Computed values

Experimentally, CaSe (phase not stated) has a band gap of 3.85 eV (2 K, indirect, X-Γ). According to HSE06 hybrid DFT, zinc blende CaSe has a calculated band gap of 4.1 eV.

According to rev-vdW-DF2, LaBr3 (Cmcm) has a largest normal-mode wavenumber at the simulation cell's Brillouin-zone center of 164.2 cm-1.

At the DFT (PBEsol) level, Nb4InC2P (P-6m2) shows an elastic stiffness coefficient c44 of 140.3 GPa, a Poisson's ratio νH in the Hill approximation of 0.252, an aggregate compressional wave velocity VP of 6.667 km/s, a polycrystalline shear wave velocity of 3.838 km/s and a ΘD (elastic) of 521.1 K.

According to SCAN+rVV10, monoclinic Hf1 Pt2 S6 (C2/m, monoclinic) has a heat of formation of -1.0 eV/atom.